r2SCAN gives the (1 0 1) surface plane of Hf7CeO16 (P1) (remark: may be polar) a surface energy of 1.40 J/m².